Relaxed structures from a DFT study of these cases:
- the reaction Hf(CF3COO)* + Cl* + CF3COOH(g) → Hf(CF3COO)2* + HCl(g) at a top Hf atom (originally bonded to 4 O and 3 Cl) on chlorinated monoclinic HfO2(-111), with 9.2 Cl per nm²
- the reaction Hf(CF3COO)2* + 2 Cl* → Hf vacancy + HfCl2(CF3COO)2(g) at a top Hf atom (originally bonded to 4 O and 3 Cl) on chlorinated monoclinic HfO2(-111), with 9.2 Cl per nm²
- the reaction Hf* + 4 Cl* → Hf vacancy + HfCl4(g) at a top Hf atom (originally bonded to 4 O and 3 Cl) on chlorinated monoclinic HfO2(-111), with 9.2 Cl per nm²
- the reaction Hf* + 4 Cl* + 2 CF3COOH(g) → Hf vacancy + HfCl2(CF3COO)2(g) + 2 HCl(g) at a top Hf atom (originally bonded to 4 O and 3 Cl) on chlorinated monoclinic HfO2(-111), with 9.2 Cl per nm²
- a top Hf atom (originally bonded to 4 O and 3 Cl) carrying 1 CF3COO (the surface has 1 Cl fewer) on chlorinated monoclinic HfO2(-111), with 9.2 Cl per nm²
- a top Hf atom (originally bonded to 4 O and 3 Cl) carrying 2 CF3COO (the surface has 2 Cl fewer) on chlorinated monoclinic HfO2(-111), with 9.2 Cl per nm²

They can include metastable forms and reference structures, such as a clean host or a free molecule. Learned potentials proposed many of the starting structures, and made any amorphous part.

A slab (4 C, 22 Cl, 6 F, 36 Hf and 64 O atoms), relaxed in r2SCAN+rVV10 with the first 42 atoms held:
132
Lattice="11.8704 0 0 -4.9449 11.0328 0 0 0 30" pbc="T T F"
Cl 4.511 2.11 6
Cl -1.092 5.788 6.001
Cl 5.171 9.465 6
Cl -0.351 2.509 6.469
Cl 5.913 6.187 6.468
Cl 0.31 9.863 6.469
Cl 7.944 3.608 6.684
Cl 2.34 7.286 6.684
Cl -3.265 10.963 6.684
Cl 7.888 0.628 6.99
Cl 2.283 4.305 6.99
Cl -3.322 7.982 6.99
O 10.39 0.469 8.192
Hf 9.594 2.335 8.177
O 4.785 4.146 8.191
Hf 3.989 6.012 8.177
O -0.821 7.824 8.192
Hf -1.616 9.69 8.177
Hf 3.752 2.41 8.281
Hf -1.853 6.087 8.281
Hf 4.413 9.765 8.281
O 4.139 0.48 8.472
O -1.466 4.158 8.473
O 4.799 7.835 8.473
Hf 6.124 0.074 8.667
Hf 0.519 3.752 8.666
Hf 6.784 7.429 8.666
O 1.78 2.051 8.759
O 8.045 5.729 8.76
O 2.44 9.406 8.759
Hf 0.452 0.42 8.874
Hf 6.717 4.098 8.874
Hf 1.112 7.775 8.874
O 5.896 2.092 9.122
O 0.29 5.77 9.121
O 6.556 9.447 9.121
O -0.585 2.196 9.509
O 5.681 5.873 9.509
O 0.076 9.551 9.509
O 8.383 2.891 9.671
O 2.777 6.569 9.671
O -2.828 10.246 9.671
O 3.761 2.923 10.403
O -1.84 6.601 10.379
O 4.422 10.28 10.394
O 1.021 3.868 10.75
O 7.282 7.553 10.742
O 6.625 0.187 10.752
O 0.229 0.292 10.987
O 6.493 3.963 10.983
O 0.887 7.643 10.984
Hf 5.425 2.046 11.311
Hf -0.161 5.705 11.281
Hf 6.096 9.384 11.285
O -1.413 4.082 11.448
O 4.846 7.763 11.432
O 4.191 0.414 11.456
Hf -0.266 2.315 11.623
Hf 5.991 5.992 11.607
Hf 0.387 9.673 11.619
Hf 8.531 3.468 11.655
Hf 2.919 7.152 11.668
Hf -2.684 10.844 11.667
O 9.677 1.679 11.826
O -1.539 9.053 11.833
O 4.07 5.376 11.851
Hf 8.425 0.056 11.984
Hf 2.834 3.743 12.008
Hf -2.78 7.423 11.963
O 1.756 1.825 12.311
O 8.024 5.496 12.26
O 2.411 9.168 12.295
O 7.241 1.9 12.516
O 1.635 5.591 12.521
O -3.972 9.278 12.505
O 4.518 2.878 12.925
O -1.124 6.503 12.872
O 5.134 10.151 12.907
O -0.113 2.91 13.639
O 6.155 6.604 13.61
O 0.534 10.27 13.639
O 8.831 3.577 13.734
O 3.26 7.257 13.759
O -2.366 10.962 13.756
O 2.391 3.707 14.14
O -3.228 7.37 14.113
O 3.016 11.018 14.157
Hf 1.549 1.695 14.437
Hf 7.802 5.362 14.363
Hf 2.188 9.024 14.403
O 0.195 0.064 14.502
O 6.474 3.744 14.511
O 0.842 7.42 14.453
Hf 7.709 2.02 14.562
Hf 2.114 5.706 14.594
Hf -3.479 9.392 14.552
O 9.695 1.604 14.773
O -1.498 8.99 14.813
O 4.109 5.356 14.994
Hf -1.132 7.046 14.965
Hf 5.139 10.714 15
O 3.493 1.653 15.104
Hf -1.379 3.443 15.101
Hf 4.508 3.41 15.137
O -2.191 5.308 15.116
Hf 4.944 7.152 15.11
Hf -0.695 10.808 15.131
O 4.058 8.965 15.226
O 6.755 5.967 16.144
Cl 0.287 5.144 16.206
Cl 6.672 8.789 16.233
Cl 5.962 1.454 16.304
O 2.513 6.922 16.415
Cl 0.201 2.14 16.594
Cl 0.975 9.507 16.603
Cl 8.598 3.201 16.79
Cl -2.64 10.664 16.794
O 5.721 4.211 17.059
Cl 3.04 3.712 17.171
C 6.408 5.206 17.156
O 4.541 6.947 17.277
Cl -1.843 7.366 17.268
Cl 4.472 11.012 17.309
C 3.302 6.886 17.401
C 6.884 5.666 18.569
F 6.946 6.994 18.642
F 8.093 5.178 18.845
F 1.466 6.411 18.82
C 2.697 6.911 18.819
F 2.641 8.193 19.206
F 6.03 5.218 19.481
F 3.451 6.237 19.673

A slab (4 C, 22 Cl, 6 F, 36 Hf and 64 O atoms), relaxed in r2SCAN+rVV10 with the first 42 atoms held:
132
Lattice="11.8704 0 0 -4.9449 11.0328 0 0 0 30" pbc="T T F"
Cl 4.511 2.11 6
Cl -1.092 5.788 6.001
Cl 5.171 9.465 6
Cl -0.351 2.509 6.469
Cl 5.913 6.187 6.468
Cl 0.31 9.863 6.469
Cl 7.944 3.608 6.684
Cl 2.34 7.286 6.684
Cl -3.265 10.963 6.684
Cl 7.888 0.628 6.99
Cl 2.283 4.305 6.99
Cl -3.322 7.982 6.99
O 10.39 0.469 8.192
Hf 9.594 2.335 8.177
O 4.785 4.146 8.191
Hf 3.989 6.012 8.177
O -0.821 7.824 8.192
Hf -1.616 9.69 8.177
Hf 3.752 2.41 8.281
Hf -1.853 6.087 8.281
Hf 4.413 9.765 8.281
O 4.139 0.48 8.472
O -1.466 4.158 8.473
O 4.799 7.835 8.473
Hf 6.124 0.074 8.667
Hf 0.519 3.752 8.666
Hf 6.784 7.429 8.666
O 1.78 2.051 8.759
O 8.045 5.729 8.76
O 2.44 9.406 8.759
Hf 0.452 0.42 8.874
Hf 6.717 4.098 8.874
Hf 1.112 7.775 8.874
O 5.896 2.092 9.122
O 0.29 5.77 9.121
O 6.556 9.447 9.121
O -0.585 2.196 9.509
O 5.681 5.873 9.509
O 0.076 9.551 9.509
O 8.383 2.891 9.671
O 2.777 6.569 9.671
O -2.828 10.246 9.671
O 3.761 2.915 10.394
O -1.845 6.594 10.372
O 4.417 10.27 10.391
O 6.627 0.201 10.749
O 1.018 3.86 10.746
O 7.275 7.544 10.751
O 0.224 0.284 10.985
O 6.494 3.969 10.99
O 0.891 7.644 10.982
Hf 5.442 2.037 11.286
Hf -0.166 5.707 11.271
Hf 6.098 9.386 11.283
O 4.194 0.415 11.454
O -1.414 4.084 11.464
O 4.859 7.758 11.482
Hf -0.273 2.309 11.617
Hf 0.386 9.674 11.613
Hf 8.526 3.475 11.667
Hf 5.988 6 11.659
Hf 2.923 7.15 11.668
Hf -2.681 10.832 11.661
O 9.664 1.689 11.814
O 4.065 5.366 11.824
O -1.537 9.051 11.816
Hf 8.431 0.065 11.984
Hf 2.823 3.733 11.983
Hf -2.77 7.417 11.963
O 1.759 1.808 12.285
O 8.021 5.501 12.28
O 2.413 9.179 12.274
O 7.222 1.919 12.541
O 1.63 5.578 12.502
O -3.972 9.258 12.508
O 4.524 2.871 12.9
O -1.089 6.539 12.851
O 5.145 10.183 12.887
O -0.131 2.85 13.638
O 0.525 10.259 13.636
O 3.221 7.261 13.75
O -2.369 10.927 13.745
O 8.819 3.562 13.757
O 6.124 6.528 13.758
O 2.34 3.651 14.119
O -3.195 7.342 14.113
O 3.009 11.029 14.15
Hf 1.544 1.651 14.407
Hf 7.861 5.362 14.4
Hf 2.194 9.034 14.373
O 0.202 0.008 14.538
Hf 2.084 5.68 14.549
O 0.857 7.414 14.49
Hf 7.724 2.017 14.593
Hf -3.471 9.353 14.553
O 6.485 3.794 14.684
O 9.706 1.582 14.774
O 4.046 5.28 14.792
O -1.487 8.971 14.808
Hf 4.479 3.369 15
O -2.055 5.265 15.035
Hf -1.088 7.036 14.982
Hf 5.151 10.693 14.998
O 3.472 1.611 15.084
Hf -1.338 3.399 15.142
Hf -0.695 10.786 15.141
Hf 4.814 7.1 15.242
O 4.062 8.981 15.162
Cl 6.711 8.631 16.219
Cl 5.958 1.472 16.305
Cl 0.39 5.093 16.251
O 2.795 6.818 16.368
O 7.708 5.839 16.474
Cl 0.332 2.133 16.598
Cl 1.046 9.514 16.599
O 5.54 5.85 16.844
Cl -2.619 10.593 16.81
Cl 8.689 3.114 16.857
Cl 3.56 3.625 17.245
C 6.72 5.72 17.225
Cl -1.663 7.369 17.295
Cl 4.638 10.991 17.321
C 3.214 7.3 17.501
O 4.292 7.86 17.573
F 1.12 6.779 18.531
C 6.926 5.394 18.722
C 2.381 7.115 18.785
F 6.426 4.18 18.974
F 8.205 5.419 19.06
F 2.946 6.149 19.515
F 6.263 6.291 19.455
F 2.393 8.245 19.487

A slab (4 C, 22 Cl, 6 F, 36 Hf and 64 O atoms), relaxed in r2SCAN+rVV10 with the first 42 atoms held:
132
Lattice="11.8704 0 0 -4.9449 11.0328 0 0 0 30" pbc="T T F"
Cl 4.511 2.11 6
Cl -1.092 5.788 6.001
Cl 5.171 9.465 6
Cl -0.351 2.509 6.469
Cl 5.913 6.187 6.468
Cl 0.31 9.863 6.469
Cl 7.944 3.608 6.684
Cl 2.34 7.286 6.684
Cl -3.265 10.963 6.684
Cl 7.888 0.628 6.99
Cl 2.283 4.305 6.99
Cl -3.322 7.982 6.99
O 10.39 0.469 8.192
Hf 9.594 2.335 8.177
O 4.785 4.146 8.191
Hf 3.989 6.012 8.177
O -0.821 7.824 8.192
Hf -1.616 9.69 8.177
Hf 3.752 2.41 8.281
Hf -1.853 6.087 8.281
Hf 4.413 9.765 8.281
O 4.139 0.48 8.472
O -1.466 4.158 8.473
O 4.799 7.835 8.473
Hf 6.124 0.074 8.667
Hf 0.519 3.752 8.666
Hf 6.784 7.429 8.666
O 1.78 2.051 8.759
O 8.045 5.729 8.76
O 2.44 9.406 8.759
Hf 0.452 0.42 8.874
Hf 6.717 4.098 8.874
Hf 1.112 7.775 8.874
O 5.896 2.092 9.122
O 0.29 5.77 9.121
O 6.556 9.447 9.121
O -0.585 2.196 9.509
O 5.681 5.873 9.509
O 0.076 9.551 9.509
O 8.383 2.891 9.671
O 2.777 6.569 9.671
O -2.828 10.246 9.671
O 3.763 2.923 10.388
O -1.84 6.609 10.374
O 4.422 10.282 10.384
O 1.023 3.862 10.748
O 7.28 7.542 10.735
O 6.618 0.198 10.754
O 0.229 0.29 10.987
O 6.493 3.966 10.984
O 0.884 7.648 10.986
Hf 5.437 2.038 11.285
Hf -0.163 5.715 11.286
Hf 6.1 9.377 11.269
O -1.408 4.084 11.444
O 4.852 7.76 11.437
O 4.187 0.412 11.473
Hf -0.27 2.313 11.617
Hf 5.994 5.994 11.624
Hf 8.535 3.476 11.655
Hf 2.92 7.164 11.664
Hf 0.383 9.68 11.654
Hf -2.682 10.828 11.678
O 9.676 1.683 11.828
O 4.071 5.372 11.853
O -1.543 9.051 11.868
Hf 8.425 0.057 11.97
Hf 2.828 3.746 11.976
Hf -2.772 7.409 11.959
O 1.766 1.81 12.293
O 8.034 5.499 12.259
O 2.417 9.183 12.264
O 7.24 1.917 12.509
O 1.634 5.594 12.498
O -3.991 9.26 12.482
O 4.509 2.86 12.888
O -1.116 6.515 12.87
O 5.15 10.155 12.893
O -0.128 2.865 13.643
O 6.166 6.595 13.64
O 8.864 3.581 13.744
O 0.5 10.206 13.687
O 3.248 7.274 13.752
O -2.407 10.913 13.816
O 7.972 0 14.128
O 2.398 3.703 14.129
O -3.196 7.368 14.129
Hf 1.539 1.686 14.401
Hf 7.838 5.361 14.375
Hf 2.163 9.037 14.392
Hf 7.729 2.034 14.546
O 6.472 3.776 14.514
O 0.817 7.424 14.469
Hf -3.528 9.36 14.538
O 0.186 0.009 14.613
Hf 2.108 5.726 14.556
O 9.704 1.593 14.823
Hf 4.485 3.391 14.997
O 4.088 5.355 14.972
Hf -1.125 7.076 15.03
Hf 5.107 10.687 14.976
O 3.441 1.643 15.114
O -2.131 5.311 15.119
O -1.595 9.033 15.087
Hf -1.36 3.427 15.15
Hf 4.937 7.159 15.157
O 4.021 8.968 15.241
Hf -0.694 10.817 15.313
O 6.391 8.734 15.891
Cl 0.366 5.017 16.176
Cl 6.025 1.535 16.25
O 2.421 6.798 16.444
Cl 0.424 2.107 16.608
Cl 6.901 5.985 16.551
Cl 1.22 9.555 16.602
O -3.633 9.479 16.734
Cl 8.655 3.211 16.844
C 7.121 9.022 16.947
Cl 3.81 3.703 17.321
O 4.454 6.971 17.263
Cl 4.785 11.014 17.337
C 3.235 6.797 17.409
Cl -1.464 7.244 17.401
Cl -1.448 11.024 17.56
C 6.808 8.829 18.476
C 2.676 6.696 18.843
F 5.553 8.612 18.802
F 1.598 5.919 18.881
F 7.547 7.799 18.892
F 7.236 9.93 19.084
F 2.331 7.932 19.233
F 3.591 6.225 19.677

A slab (4 C, 22 Cl, 6 F, 36 Hf and 64 O atoms), relaxed in r2SCAN+rVV10 with the first 42 atoms held:
132
Lattice="11.8704 0 0 -4.9449 11.0328 0 0 0 30" pbc="T T F"
Cl 4.511 2.11 6
Cl -1.092 5.788 6.001
Cl 5.171 9.465 6
Cl -0.351 2.509 6.469
Cl 5.913 6.187 6.468
Cl 0.31 9.863 6.469
Cl 7.944 3.608 6.684
Cl 2.34 7.286 6.684
Cl -3.265 10.963 6.684
Cl 7.888 0.628 6.99
Cl 2.283 4.305 6.99
Cl -3.322 7.982 6.99
O 10.39 0.469 8.192
Hf 9.594 2.335 8.177
O 4.785 4.146 8.191
Hf 3.989 6.012 8.177
O -0.821 7.824 8.192
Hf -1.616 9.69 8.177
Hf 3.752 2.41 8.281
Hf -1.853 6.087 8.281
Hf 4.413 9.765 8.281
O 4.139 0.48 8.472
O -1.466 4.158 8.473
O 4.799 7.835 8.473
Hf 6.124 0.074 8.667
Hf 0.519 3.752 8.666
Hf 6.784 7.429 8.666
O 1.78 2.051 8.759
O 8.045 5.729 8.76
O 2.44 9.406 8.759
Hf 0.452 0.42 8.874
Hf 6.717 4.098 8.874
Hf 1.112 7.775 8.874
O 5.896 2.092 9.122
O 0.29 5.77 9.121
O 6.556 9.447 9.121
O -0.585 2.196 9.509
O 5.681 5.873 9.509
O 0.076 9.551 9.509
O 8.383 2.891 9.671
O 2.777 6.569 9.671
O -2.828 10.246 9.671
O 3.768 2.921 10.388
O -1.875 6.587 10.413
O 4.453 10.279 10.371
O 6.615 0.21 10.74
O 1.006 3.849 10.732
O 7.291 7.544 10.753
O 0.237 0.28 10.996
O 6.498 3.983 10.967
O 0.873 7.64 10.996
Hf 5.434 2.025 11.269
Hf -0.176 5.702 11.26
Hf 6.123 9.365 11.266
O 4.85 7.76 11.398
O 4.199 0.405 11.485
O -1.411 4.089 11.499
Hf -0.269 2.297 11.626
Hf 5.967 5.973 11.565
Hf 0.393 9.656 11.649
Hf 8.524 3.498 11.693
Hf 2.912 7.191 11.711
Hf -2.678 10.815 11.7
O 9.666 1.699 11.845
O -1.552 9.035 11.827
Hf 8.392 0.083 11.911
O 4.062 5.367 11.85
Hf 2.81 3.755 11.971
Hf -2.796 7.431 12.022
O 2.449 9.206 12.236
O 1.776 1.823 12.311
O 7.94 5.518 12.384
O 7.236 1.988 12.477
O 1.581 5.553 12.459
O -3.962 9.264 12.561
O 4.527 2.852 12.884
O -1.101 6.539 12.911
O 5.158 10.162 12.863
O -0.174 2.753 13.645
O 0.48 10.066 13.646
O 3.019 7.251 13.741
O 8.876 3.589 13.826
O -2.306 10.961 13.809
O 7.985 0.046 13.967
Cl 5.779 6.748 13.982
O 2.544 3.742 14.098
O -3.216 7.342 14.198
Hf 1.519 1.678 14.422
O 0.246 0.103 14.543
Hf 7.829 5.361 14.533
Hf 1.885 5.718 14.527
Hf 2.237 9.034 14.457
Hf 7.618 1.986 14.56
O 6.487 3.843 14.622
Hf -3.435 9.387 14.692
Hf 5.102 10.632 14.808
Hf 4.543 3.181 14.938
O 5.729 1.425 15.003
O 0.075 5.061 15.033
Hf -1.088 6.913 14.971
O 0.892 7.48 14.976
O -1.472 8.915 15.022
O 9.641 1.53 15.149
Hf -1.323 3.499 15.136
Hf -0.632 10.885 15.167
O 3.299 1.686 15.429
O -2.305 5.289 15.508
O 3.843 9.285 15.513
Cl 3.592 5.345 16.278
Cl 6.545 8.992 16.257
Cl 0.414 2.501 16.657
Cl 1.09 9.97 16.707
Cl 6.958 5.95 16.908
Cl -2.584 10.529 16.917
O 5.21 3.117 17.045
Cl 8.46 2.959 17.076
O -0.987 7.105 17.15
C -1.37 6.641 18.231
C 5.256 3.135 18.277
O -2.19 5.705 18.411
F 2.967 2.596 18.514
F 4.426 1.032 18.898
C 4.168 2.342 19.041
O 6.126 3.706 18.987
Hf 7.926 4.753 18.951
F 0.592 7.023 19.468
C -0.723 7.277 19.49
F -0.904 8.597 19.474
F 4.145 2.636 20.332
Cl 7.15 6.448 20.326
Cl 8.998 3.315 20.433
F -1.237 6.78 20.609

A slab (4 C, 22 Cl, 6 F, 36 Hf and 64 O atoms), relaxed in r2SCAN+rVV10 with the first 42 atoms held:
132
Lattice="11.8704 0 0 -4.9449 11.0328 0 0 0 30" pbc="T T F"
Cl 4.511 2.11 6
Cl -1.092 5.788 6.001
Cl 5.171 9.465 6
Cl -0.351 2.509 6.469
Cl 5.913 6.187 6.468
Cl 0.31 9.863 6.469
Cl 7.944 3.608 6.684
Cl 2.34 7.286 6.684
Cl -3.265 10.963 6.684
Cl 7.888 0.628 6.99
Cl 2.283 4.305 6.99
Cl -3.322 7.982 6.99
O 10.39 0.469 8.192
Hf 9.594 2.335 8.177
O 4.785 4.146 8.191
Hf 3.989 6.012 8.177
O -0.821 7.824 8.192
Hf -1.616 9.69 8.177
Hf 3.752 2.41 8.281
Hf -1.853 6.087 8.281
Hf 4.413 9.765 8.281
O 4.139 0.48 8.472
O -1.466 4.158 8.473
O 4.799 7.835 8.473
Hf 6.124 0.074 8.667
Hf 0.519 3.752 8.666
Hf 6.784 7.429 8.666
O 1.78 2.051 8.759
O 8.045 5.729 8.76
O 2.44 9.406 8.759
Hf 0.452 0.42 8.874
Hf 6.717 4.098 8.874
Hf 1.112 7.775 8.874
O 5.896 2.092 9.122
O 0.29 5.77 9.121
O 6.556 9.447 9.121
O -0.585 2.196 9.509
O 5.681 5.873 9.509
O 0.076 9.551 9.509
O 8.383 2.891 9.671
O 2.777 6.569 9.671
O -2.828 10.246 9.671
O 3.764 2.934 10.358
O -1.876 6.604 10.397
O 4.446 10.285 10.409
O 6.639 0.185 10.739
O 0.995 3.856 10.728
O 7.279 7.555 10.754
O 0.232 0.277 10.997
O 6.499 3.977 10.973
O 0.888 7.654 10.997
Hf 5.466 2.006 11.218
Hf -0.181 5.715 11.289
Hf 6.107 9.367 11.293
O 4.834 7.759 11.399
O 4.214 0.408 11.456
O -1.421 4.09 11.493
Hf -0.278 2.296 11.617
Hf 5.977 5.981 11.563
Hf 0.396 9.655 11.645
Hf 8.515 3.495 11.71
Hf 2.905 7.158 11.741
Hf -2.668 10.834 11.672
O -1.545 9.058 11.825
O 9.662 1.693 11.856
Hf 2.767 3.779 11.925
O 4.076 5.358 11.876
Hf 8.412 0.072 11.977
Hf -2.783 7.426 12.011
O 1.779 1.832 12.285
O 2.461 9.182 12.298
O 7.936 5.535 12.393
O 7.234 1.943 12.481
O 1.586 5.58 12.468
O -3.942 9.285 12.56
O 4.48 2.82 12.781
O -1.129 6.565 12.879
O 5.175 10.159 12.932
O -0.149 2.741 13.617
O 0.534 10.109 13.64
O 8.861 3.622 13.812
O 3.045 7.214 13.813
O -2.302 11.02 13.786
Cl 5.84 6.863 13.937
O 8.042 0.001 14.114
O 2.515 3.753 14.065
O -3.188 7.349 14.223
Hf 1.524 1.707 14.414
Hf 2.217 9.012 14.441
O 6.462 3.872 14.515
O 0.245 0.087 14.623
Hf 7.647 2.014 14.621
Hf 7.817 5.381 14.572
Hf -3.365 9.401 14.626
Hf 4.563 3.139 14.711
Hf 1.907 5.706 14.666
O 0.021 5.095 14.804
O 0.868 7.529 14.889
O -1.429 8.979 14.896
Hf 5.151 10.728 14.914
O 5.727 1.454 15.003
O 9.726 1.609 15.012
Hf -1.11 6.94 15.032
Hf -1.309 3.554 15.086
Hf -0.625 10.918 15.154
O 3.313 1.729 15.424
O -2.321 5.277 15.534
O 3.924 9.12 15.64
Cl 4.088 5.091 16.116
Cl 6.773 8.775 16.306
Cl 0.446 2.6 16.619
O 7.043 5.861 16.584
Cl 1.138 10.02 16.684
Cl 8.054 2.871 16.899
O 1.488 5.696 16.878
Cl -2.544 10.559 16.881
Cl -1.228 7.292 17.424
O 2.738 7.438 17.398
Hf 4.445 8.559 17.536
Cl 4.997 11.018 17.534
C 6.593 6.157 17.692
C 1.927 6.502 17.696
O 5.574 6.879 17.93
F 8.511 5.22 18.757
C 7.265 5.603 18.977
C 1.568 6.32 19.188
F 6.547 4.554 19.403
F 0.646 5.385 19.351
F 1.152 7.458 19.726
F 2.692 5.926 19.816
Cl 3.981 8.985 19.788
F 7.259 6.537 19.928

A slab (4 C, 22 Cl, 6 F, 36 Hf and 64 O atoms), relaxed in r2SCAN+rVV10 with the first 42 atoms held:
132
Lattice="11.8704 0 0 -4.9449 11.0328 0 0 0 30" pbc="T T F"
Cl 4.511 2.11 6
Cl -1.092 5.788 6.001
Cl 5.171 9.465 6
Cl -0.351 2.509 6.469
Cl 5.913 6.187 6.468
Cl 0.31 9.863 6.469
Cl 7.944 3.608 6.684
Cl 2.34 7.286 6.684
Cl -3.265 10.963 6.684
Cl 7.888 0.628 6.99
Cl 2.283 4.305 6.99
Cl -3.322 7.982 6.99
O 10.39 0.469 8.192
Hf 9.594 2.335 8.177
O 4.785 4.146 8.191
Hf 3.989 6.012 8.177
O -0.821 7.824 8.192
Hf -1.616 9.69 8.177
Hf 3.752 2.41 8.281
Hf -1.853 6.087 8.281
Hf 4.413 9.765 8.281
O 4.139 0.48 8.472
O -1.466 4.158 8.473
O 4.799 7.835 8.473
Hf 6.124 0.074 8.667
Hf 0.519 3.752 8.666
Hf 6.784 7.429 8.666
O 1.78 2.051 8.759
O 8.045 5.729 8.76
O 2.44 9.406 8.759
Hf 0.452 0.42 8.874
Hf 6.717 4.098 8.874
Hf 1.112 7.775 8.874
O 5.896 2.092 9.122
O 0.29 5.77 9.121
O 6.556 9.447 9.121
O -0.585 2.196 9.509
O 5.681 5.873 9.509
O 0.076 9.551 9.509
O 8.383 2.891 9.671
O 2.777 6.569 9.671
O -2.828 10.246 9.671
O 3.764 2.934 10.359
O -1.877 6.603 10.397
O 4.446 10.284 10.409
O 6.639 0.186 10.74
O 0.995 3.856 10.729
O 7.279 7.555 10.754
O 0.232 0.277 10.997
O 6.499 3.977 10.972
O 0.887 7.653 10.997
Hf 5.466 2.006 11.218
Hf -0.182 5.715 11.289
Hf 6.106 9.367 11.292
O 4.834 7.758 11.4
O 4.214 0.408 11.456
O -1.421 4.09 11.493
Hf -0.278 2.296 11.618
Hf 5.977 5.981 11.562
Hf 0.395 9.654 11.645
Hf 8.516 3.495 11.709
Hf 2.905 7.157 11.741
Hf -2.669 10.834 11.672
O -1.545 9.058 11.826
O 9.662 1.693 11.855
Hf 2.767 3.779 11.926
O 4.076 5.357 11.876
Hf 8.411 0.072 11.977
Hf -2.784 7.426 12.012
O 1.779 1.832 12.286
O 2.46 9.182 12.297
O 7.934 5.536 12.393
O 7.234 1.944 12.483
O 1.586 5.58 12.469
O -3.942 9.286 12.56
O 4.482 2.82 12.783
O -1.129 6.565 12.88
O 5.175 10.158 12.931
O -0.149 2.741 13.618
O 0.533 10.11 13.64
O 8.861 3.625 13.81
O 3.044 7.213 13.812
O -2.301 11.02 13.786
Cl 5.839 6.862 13.938
O 2.515 3.752 14.065
O 3.096 11.031 14.113
O -3.189 7.351 14.223
Hf 1.523 1.708 14.414
Hf 2.217 9.011 14.44
O 6.464 3.87 14.521
O 0.246 0.086 14.622
Hf 7.65 2.014 14.618
Hf 7.817 5.382 14.573
Hf -3.365 9.402 14.627
Hf 4.564 3.138 14.712
Hf 1.905 5.705 14.665
O 0.02 5.094 14.806
O 0.868 7.528 14.89
O -1.429 8.979 14.899
Hf 5.152 10.725 14.911
O 5.731 1.455 15.012
O 9.728 1.604 14.998
Hf -1.11 6.941 15.032
Hf -1.313 3.554 15.089
Hf -0.625 10.918 15.156
O 3.314 1.728 15.424
O -2.322 5.281 15.532
O 3.924 9.118 15.638
Cl 4.088 5.092 16.115
Cl 6.773 8.777 16.309
Cl 0.444 2.597 16.619
O 7.042 5.861 16.589
Cl 1.138 10.017 16.685
Cl 8.099 2.888 16.887
O 1.491 5.694 16.878
Cl -2.541 10.56 16.883
Cl -1.225 7.285 17.426
O 2.736 7.44 17.398
Hf 4.44 8.564 17.535
Cl 4.99 11.022 17.53
C 6.578 6.149 17.693
C 1.932 6.498 17.697
O 5.565 6.881 17.926
F 8.48 5.221 18.789
C 7.216 5.558 18.978
C 1.583 6.31 19.19
F 6.512 4.469 19.326
F 0.666 5.37 19.355
F 1.166 7.444 19.735
F 2.712 5.918 19.809
Cl 3.978 8.99 19.788
F 7.145 6.443 19.971

A molecule (4 C, 2 Cl, 6 F, 1 Hf and 4 O atoms), relaxed in r2SCAN+rVV10:
17
pbc="F F F"
Hf -0.78 -1.01 1.049
Cl -0.033 -3.049 1.842
Cl -2.847 -0.685 2.032
O 0.522 0.29 2.108
C 0.212 1.298 1.386
C 0.893 2.642 1.703
F 2.216 2.51 1.577
F 0.616 2.996 2.961
F 0.472 3.594 0.882
O -0.615 1.188 0.46
O -1.388 -1.407 -0.947
C -0.202 -1.277 -1.403
C 0.009 -1.474 -2.916
F -0.756 -0.613 -3.59
F -0.345 -2.717 -3.253
F 1.278 -1.28 -3.249
O 0.747 -1.005 -0.642

A molecule (4 C, 2 Cl, 6 F, 1 Hf and 4 O atoms), relaxed in r2SCAN+rVV10:
17
pbc="F F F"
Hf 0.531 -0.261 0.749
Cl 0.595 1.236 2.519
Cl 1.588 -2.316 0.554
O 2.496 0.645 0.1
C 1.907 1.06 -0.918
C 2.639 1.885 -1.992
F 3.929 2 -1.708
F 2.096 3.105 -2.055
F 2.504 1.295 -3.181
O 0.667 0.814 -1.092
O -1.061 -1.353 1.923
C -1.853 -1.082 0.999
C -3.319 -1.55 1.033
F -3.519 -2.433 0.049
F -3.61 -2.122 2.193
F -4.131 -0.508 0.843
O -1.459 -0.414 -0.015
